Simulation summary

| crystal | space group | method | density [g/cm³] | energy above competing phases [meV/atom] | cohesive energy [eV/atom] | states at Fermi level [per eV per atom] |
|---|---|---|---|---|---|---|
| KTlMnO₄ | P3̄m1, trigonal | DFT (r2SCAN) | 5.03 | 65 | 4.03 | 0.58 |